Calculated properties

formula & space group & theory & worst-axis ρ$_{0λ}$ [×10⁻¹⁶ Ω m²] \\
\hline
LaPdBeN & P4/nmm, No. 129 & r2SCAN meta-GGA & 21.0 \\